{"formula": "Ti2AlC", "sg": "P6_3/mmc", "case": "one N atom captured by the Al monovacancy, N with 2 Al and 2 Ti neighbors, incl. Al vacancy formation, μ_N from NH3 with H2 as product, μ_Al from pure Al", "xc": "PBEsol on rescaled r2SCAN geometries", "remark": "not checked against measurements", "energy of solution ΔE_sol (ZPE not included) [eV]": 2.71, "ZPE-corrected solution energy (ZPE from r2SCAN) [eV]": 2.28}
{"formula": "rhombohedral Bi2Te3", "sg": "R-3m", "case": "interstitial W", "xc": "r2SCAN+rVV10 with HSE06 band edges", "remark": "a lower state may be missing; a further charge may be stable; this method missed its lab check", "q_max (stable charge states) [e]": 3, "lowest stable charge state [e]": 0.00}
{"formula": "pyridine adsorbed on AlN(0001), with OH on three in four of the top Al atoms and H2O on the rest", "case": "coverage 1.00 per nm², intact", "xc": "RPBE-D3//r2SCAN+rVV10", "remark": "not checked against measurements; the slab has an unscreened polarization field; the surface is metastable, as it has a lower form", "adsorption energy E_ads (negative = exothermic) [eV]": -0.57}
{"formula": "indium monophosphide", "sg": "F-43m", "case": "ordered C-for-In substitution (1 per 8 In sites), cell formula In7CP8, SG R3m, charge 0, tensile axis [111], other σij = 0", "xc": "RPBE", "remark": "not checked against measurements; may be of another magnetic state; the cell distorts with no load, and only one orientation of that was followed; earlier instabilities weren't tested", "ideal tensile strength (first maximum of the true stress) [GPa]": 6.35, "engineering strain corresponding to the ideal tensile strength [%]": 15, "relative change in theoretical tensile strength σth vs. the pure host [%]": -31.6}
{"formula": "monoclinic hafnium(IV) oxide", "sg": "P2_1/c", "case": "vacancy–Sr defect pair (V(O)–Sr(Hf)), most favourable atomic arrangement for each defect charge", "xc": "HSE", "remark": "the supercell may bias an open shell's anisotropy; not checked against measurements", "variation in defect formation energy with Fermi level at the top of the valence band, charge state -1, isotropic volume change of -1.5% [meV]": 162, "variation in defect formation energy with Fermi level at the top of the valence band, charge state -1, isotropic volume change of +1.5% [meV]": -163, "change in defect formation energy at -2% biaxial strain in the (001) plane for charge state -1, with the Fermi level at the VBM [meV]": 400, "change in defect formation energy at +2% biaxial strain in the (001) plane for charge state -1, with the Fermi level at the VBM [meV]": -388, "formation energy change ΔE_form at the VBM for defect charge -1 (uniaxial stress ∥ [100], -1% strain) [meV]": 73, "formation energy change ΔE_form at the VBM for defect charge -1 (uniaxial stress ∥ [100], +1% strain) [meV]": -83}
{"formula": "molybdenum", "sg": "Im-3m", "case": "vacancy-mediated migration of Sb, Mo-site substitutional–vacancy pair, vacancy also on the Mo site", "xc": "optB86b-vdW on r2SCAN geometries", "remark": "the same calculation in r2SCAN missed its lab check on differences between solutes", "Q with thermal equilibrium vacancies [eV]": 3.95, "activation energy of diffusion at a fixed vacancy concentration [eV]": 1.05}
{"formula": "bare Ag(111) following nitrogen adsorption, 1.2 × 10¹⁴ cm⁻² N added", "case": "0.86 nm² surface cell", "xc": "r2SCAN+rVV10", "remark": "from a provisional projection", "avg. ICOHP (Ag–Ag back bonds, intact), before modification, surface Ag binding 1 added N [eV]": -0.62, "avg. ICOHP (Ag–Ag back bonds, intact), after modification, surface Ag bound to 1 added N [eV]": -0.53}
{"formula": "cation-anion co-doped m-Hf0.5Zr0.5O2 (P21/c), Sc on 6.25% of cation sites, Cl on 3.12% of anion sites", "case": "fully relaxed Hf15Zr15Sc2O62Cl2 supercell, one special quasi-random structure", "xc": "r2SCAN+rVV10", "remark": "not checked against measurements", "ε∞ (mean)": 4.81}